RPBE on r2SCAN geometries gives vacancy-mediated Au diffusion in NbSi<sub>2</sub> (P6<sub>2</sub>22) (Nb-site substitutional–vacancy pair, vacancy also on the Nb site) (remark: not checked against measurements) a solute–vacancy binding energy (positive = attractive) of 0.29 eV.